At the scalar-relativistic r²SCAN level, an isolated pair of neutral Sr and Mo atoms (lowest electronic state found, the interaction energy over the bare nuclei's repulsion) (remark: not checked against measurements) shows a screening function at an interatomic distance of 0.8 Å of 0.0171, a screening function at an interatomic distance of 0.9 Å of 0.0122, a screening function at an interatomic distance of 1 Å of 0.00865, a screening function at an interatomic distance of 1.1 Å of 0.00608, a screening function at an interatomic distance of 1.2 Å of 0.00430 and a screening function at an interatomic distance of 1.3 Å of 0.00305.
At the rev-vdW-DF2 level, Ti adatom layer on Ti5Si3(0001) terminated by both Si and Ti atoms (1.44 nm² cell) (remark: not checked against measurements) shows a mean energy of formation per adsorbate from Ti(s) at 0.7 per nm² of 0.00 eV, a mean energy of formation per adsorbate from Ti(s) at 2.8 per nm² of -0.04 eV, a mean energy of formation per adsorbate from Ti(s) at 4.2 per nm² of -0.05 eV, a mean energy of formation per adsorbate from Ti(s) at 15.3 per nm² of 0.05 eV and a mean energy of formation per adsorbate from Ti(s) at 16.0 per nm² of 0.04 eV.
At the DFT-PBEsol level, Al-doped rutile TiO2 with 1 Al replacing Ti and 1 interstitial H per 16 formula units (lowest arrangement found, stress-free, space group P1, the ideal rutile cell's axes a ≤ b, single domain at 0 K and fixed strain) (remark: the same calculation in r2SCAN+rVV10 missed its lab check; the rutile cell can't hold a distortion that may lower it; the cell is polar, so this may be a frozen ferroelectric's response; undoped rutile TiO2 comes out much too soft) shows a dielectric constant along c between fields of ±1 MV/cm of 252, an induced dipole moment per unit volume at 1 MV/cm along +c or −c, whichever is dielectrically stiffer of 20.79 μC/cm², a stored energy density U for a 1 MV/cm field in the less polarizable sense of the c axis of 8.37 J/cm³, a field-induced polarization at 1 MV/cm along c (softer field polarity) of 23.62 μC/cm² and a stored energy density W at E = 1 MV/cm (E ∥ c, softer sense) of 9.61 J/cm³.
At the DFT-PBEsol level, w-Al0.67Sc0.33N:(Si,C) with Si substituting 4.17% of cations and C substituting 4.17% of anions (stress-free, one quasi-random Al30Sc16Si2C2N46 cell, single domain) (remark: not checked against measurements) shows a piezoelectric stress constant e33 of 2.66 C/m2, a piezoelectric stress constant e31 of -0.78 C/m2, a piezoelectric stress constant e15 of -0.25 C/m2 and a clamped-film piezoelectric coefficient e31,f of -2.54 C/m2.
At the r²SCAN+rVV10 with PBEsol's Born charges and ε∞ level, rutile TiO2 with 2 Al_Ti and 1 V_O per 8-f.u. cell (lowest arrangement found, (101) film strained 50% of the way to the lattice of MoO2, space group P1, the ideal rutile cell's axes, single domain at 0 K and fixed strain) (remark: this method missed its lab check; the cell is polar, so this may be a frozen ferroelectric's response; undoped rutile TiO2 comes out much too soft) shows a large-signal out-of-plane permittivity over ±1 MV/cm of 61.4, a polarisation response to a 1 MV/cm field normal to the film, in the less polarisable sense of 5.24 μC/cm² and an energy-storage density W at 1 MV/cm normal to the film in the stiffer sense of 2.58 J/cm³.
At the DFT-r2SCAN level, an In atom (bonded to 5 O; 3.15 Å from the defect) at an O vacancy holding one H (charge -1; as H on metal; the missing O was bonded to 3 In; nearest metals In at 1.9 Å, In at 2.0 Å, In at 2.4 Å, In at 2.7 Å and Zn at 4.0 Å) in amorphous In-Zn oxide (In:Zn = 5:1) (remark: not checked against measurements; a learned potential made the glass; the structure isn't a minimum in HSE06; it may ionize in a larger cell; metals trap two of the electrons, and in HSE06 such forms are almost never as stable as charge +1; without the cell's charged background, about 0.2 eV higher per unit of positive charge; with the core hole its sign may differ) shows an initial-state In 1s core-level binding energy shift relative to the In average in the defect-free film of -0.06 eV and an initial-state In 1s core-level shift (CLS) from the same atom's binding energy in the pristine structure of 0.03 eV.
According to DFT-PBEsol, polar o-ZrO2 co-doped on the cation sublattice with Al (12.5%) and Nb (12.5%) (stress-free, one quasi-random Zr24Al4Nb4O64 cell, single domain, axis 1 the long one and 3 along the polarization as counted from fluorite) (remark: not checked against measurements) has an effective piezoelectric coefficient d33,f of a clamped film along c of -5.46 pm/V.
At the r²SCAN+rVV10 level, Mo(CO)6 on clean Co(0001) (coverage 1.19 per nm², intact) (remark: at best metastable, as a reacted form is lower in r2SCAN+rVV10) shows a net QTAIM charge of the adsorbate of -1.53 e, a work function change upon adsorption of 0.12 eV and an absolute Hirshfeld spin moment of the adsorbate of 0.47 μB.